Simulation summary

Crystal, Symmetry, System, Theory, Remark, Result
Sr2TiO3F2, P4/nmm, "S on F's site, site 2c at 0.25 0.25 0.56, in the growth that favours it most", r2SCAN with HSE06 band edges, further charges may be stable, formation energy with Fermi level in mid gap 0.60 eV
MnZnSn4, I4/mcm, -, r2SCAN+SOC, -, magnetic anisotropy constant 0.71 MJ/m³; magnetic anisotropy energy 0.59 meV per magnetic atom
LaAu₄Sn₆, I4̄2m, -, r2SCAN meta-GGA, -, field gradient Vzz (Au) -5.61 ×10²¹ V/m²; field gradient's asymmetry (Au) 0.32
BiCu₂NpO₂S₂, P4mm, -, HSE06 hybrid DFT, -, calculated band gap 1.08 eV
ScHf₄Co₅, P4/mmm, -, r2SCAN+SOC, -, magnetic anisotropy constant 1.28 MJ/m³; magnetic anisotropy energy 0.25 meV per magnetic atom; magnetic anisotropy field 11 T; magnetic hardness parameter 4.25; bound on the energy product 18 kJ/m³
Fe(111)/Si(111) junction, -, -, r2SCAN+rVV10, -, interface dipole -0.41 eV
Li₂PaSnSe₄, P2/m, -, r2SCAN meta-GGA, -, "electrons per atom (filled shells, Se 4p) 4.7; band centre from the valence band top (filled shells, Se 4p) -3.11 eV"
Ba₄ScRu₃O₁₂, R3̄m, -, r2SCAN meta-GGA, -, Curie Weiss temperature -353 K
La2Ir3Al, R-3m, -, r2SCAN meta-GGA, -, quadrupole coupling size (Ir) 642 MHz; highest NQR line (Ir) 337 MHz
SrAuInGa2, Imm2, -, r2SCAN meta-GGA, -, field gradient Vzz (Au) -11.7 ×10²¹ V/m²; field gradient's asymmetry (Au) 0.05
amorphous GeO2, -, "C on O's site, mean over sites", HSE06 hybrid DFT, this method failed its lab check; a learned potential made the glass; only 1 of 6 sites gave a value, effective correlation energy U (charge +1) 2.12 eV; effective correlation energy U (charge -1) 1.47 eV
Zn₅Te₄S, Imm2, conduction electrons, r2SCAN+SOC, -, "highest power factor over relaxation time (with a coefficient of at least 100 microvolt per K, 900 K) 19 ×10¹⁰ W/(m K² s)"
VPdPt₂, I4/mmm, -, r2SCAN+SOC, -, "orbital moments (spins along [110], Pd) 0.009 μB; orbital moments (spins along [1 −1 0], Pd) -0.012 μB"
AuSbO₄, C2/c, -, r2SCAN meta-GGA, -, field gradient Vzz (Au) 14.5 ×10²¹ V/m²; field gradient's asymmetry (Au) 0.32; quadrupole coupling size (Au) 191 MHz; highest NQR line (Au) 97.2 MHz
ScSnSe₃, Cmc2₁, -, r2SCAN+SOC, "The undoped crystal's own electrons and holes change the coefficient by 10 μV/K or more up to 10²¹ per cm³ at 300 K, up to 10²¹ at 600 K and up to 10²¹ at 900 K, and the second set's often at heavier doping and lower temperature too. Those values, of which some even have their sign reversed, hang on the overlap, and on giving electrons and holes the same relaxation time. r2SCAN can close a real gap. HSE06 gives these bands no gap", "undoped Seebeck coefficient (a, 900 K) 4 μV/K"
MnNi₄Rh, C2/m, -, r2SCAN+SOC, -, magnetic anisotropy constant 0.087 MJ/m³; magnetic anisotropy energy 0.0076 meV per magnetic atom; magnetic anisotropy field 0.18 T; magnetic hardness parameter 0.27; bound on the energy product 148 kJ/m³
Ba6Rh2PtAg, R3, -, r2SCAN meta-GGA, -, field gradient Vzz (Pt) -8.00 ×10²¹ V/m²; field gradient's asymmetry (Pt) 0.00
TiGeO₄, P2₁/c, Cr-for-Ti substitution, r2SCAN with HSE06 band edges, -, transition level above valence band (+2/+1) 0.05 eV
rhombohedral silver tantalate, R3c, T = 300 K, r2SCAN meta-GGA, -, frequency below which heat is carried in 100 nm grains (50%) 115 cm-1; frequency below which heat is carried in 100 nm grains (90%) 332 cm-1
SrPt2Au3, P6/mmm, 197Au Mössbauer spectrum, r2SCAN meta-GGA, -, quadrupole splitting (Au) 2.97 mm/s; field gradient Vzz (Au) 27.2 ×10²¹ V/m²; field gradient's asymmetry (Au) 0.42
TaN(112̄0) (P6̄2m)/ScNiBi(100) junction, -, -, r2SCAN+rVV10, -, interface dipole 1.23 eV
La₆CSb₂, Fm3̄m, -, r2SCAN+rVV10, -, states at Fermi level with spin-orbit coupling 0.99 per eV per atom
Y₂IrGe₂, P4/mbm, 193Ir Mössbauer parameters, r2SCAN meta-GGA, -, quadrupole splitting (Ir) -0.23 mm/s; field gradient Vzz (Ir) -1.52 ×10²¹ V/m²; field gradient's asymmetry (Ir) 0.00
MgHgS2, Pmc21, -, r2SCAN meta-GGA, -, hole polaron mass 1.7 m_e
silver zinc phosphate, P2₁, "Mn-for-Zn substitution, 2a site (0.06, 0.69, 0.67), in equilibrium with the host's decomposition products", r2SCAN with HSE06 band edges, further charges may be stable, formation energy with Fermi level in mid gap 0.78 eV
V2FePt, P4/mmm, -, r2SCAN meta-GGA, -, field gradient Vzz (Pt) -6.14 ×10²¹ V/m²; field gradient's asymmetry (Pt) 0.00
Mn2PdPt, I4/mmm, -, r2SCAN+SOC, -, "orbital moments (spins along c, Mn) 0.017 μB; orbital moments (spins along a, Mn) 0.014 μB"
MgCrO4, Cmcm, "O vacancy, site 8f at 0 0.25 0.04, in equilibrium with the phases into which the crystal would decompose", r2SCAN with HSE06 band edges, further charges may be stable, formation energy with Fermi level at valence band top (charge 0) 2.56 eV
Ba₂RhOF₆, Cc, -, r2SCAN shifted to the HSE06 gap, -, refractive index at 589 nm 1.80
BaIn₂Se₂S₂, Cccm, conduction electrons, r2SCAN+SOC, -, highest power factor over relaxation time (900 K) 39 ×10¹⁰ W/(m K² s)
FeNb₂Se₄, C2/m, -, r2SCAN meta-GGA, "With all its spins parallel, the crystal lies 68 meV per spin above this order in r2SCAN, which is far more than in the model. So its spins don't follow the model, and none of these values can be relied on", Neel temperature 81 K; mean field temperature 108 K; Curie Weiss temperature -93 K; magnon bandwidth 25 meV
lead sesquioxide, Cmcm, -, r2SCAN+SOC, "The undoped crystal's own electrons and holes change the coefficient by 10 μV/K or more up to 10¹⁸ per cm³ at 900 K, and the second set's often at heavier doping and lower temperature too. Those values hang on the gap, and on giving electrons and holes the same relaxation time. r2SCAN usually makes a gap too narrow. HSE06 gives these bands a gap of 1.86 eV", undoped Seebeck coefficient with scattering by density of states (600 K) -1051 μV/K